- ordered Mg0.6Zn0.4O in No. 12: r2SCAN lowest optical phonon at the zone centre (negative if imaginary) 139.2 cm⁻¹, mean electronic relative permittivity 3.608, long-wavelength refractive index (mean over directions) 1.899
- AuCu2In in No. 123: PBEsol lowest optical phonon at the zone centre (negative if imaginary) 72.17 cm⁻¹